Formula, Space group, System, Method, Remark, Result
HfN3Ti2 (110) surface, I4/mmm, 6.5 Å thick, r2SCAN, -, vacuum work function 2.44 eV
Si2Zr3 (100) surface, P4/mbm, 7.1 Å thick, PBE, -, specific surface energy 2.22 J m-2
ordered Sn0.5Ge0.25Si0.25, P3m1, -, PET-OMAD-S (machine-learned potential), -, lowest Γ-point phonon frequency excluding acoustic modes (imaginary reported as negative) 31.43 1/cm
PtS2Se2Sn, Pm, -, PBE+D3(BJ), -, average interlayer spacing 5.351 Å
FeLiO2, I41/amd, -, PBEsol, doubtful, electron spin polarization in an energy window around EF -30.95 %
Fe2CoAg, Pmmm, "(110) surface, 6.4 Å film", PBE, -, net magnetic moment μ 1.84 μB/atom
Mo4S4SeTe3, Pm, "neutral Se-on-Te antisite (site 3 of 3), 24-atom cell", r²SCAN+D3(BJ), -, average outward displacement of the defect's nearest neighbors -0.043 Å; largest atomic shift in the host crystal 0.049 Å
L12 AlCu3, Pm-3m, -, PBEsol, -, theoretical density 7.461 g/cm3; avg. NN distance rNN 2.578 Å; lattice parameter a 3.645 Å; Cu–neighbour distance averaged over the 12 closest atoms 2.578 Å; Al–neighbour distance averaged over the 12 closest atoms 2.578 Å
MgLa6In, Cm, "(010) surface, 3.8 Å film", PET-OMAD-S (machine-learned potential), -, specific surface energy 0.81 J m-2
CMo, -, "(10-10) surface slab, thickness ≈ 10 Å", PBE, -, vacuum work function 4.44 eV
ordered In0.5Ga0.5P0.5Sb0.5 (11-20) surface, P3m1, 8.4 Å thick, PBEsol, -, electron affinity 3.93 eV
CoFe5Ni4, P2/m, -, MACE-MPA-0 (machine-learned potential), without LO-TO splitting, highest-frequency Γ mode without LO–TO splitting 264 1/cm